Calculated properties

formula, space group, case, theory, remark, interstitial Ar–vacancy binding energy without zero-point correction (positive = attractive) [eV], "vacancy trap binding energy for the argon interstitial (attraction positive, r2SCAN ZPVE included) [eV]"
titanium nitride (TiN), Fm-3m, "one Ar atom captured by the N monovacancy, Ar coordination: 6 Ti + 12 N", RPBE on rescaled r2SCAN geometries, "not checked against measurements; the small cell strains the interstitial, raising its energy", 5.88, 5.88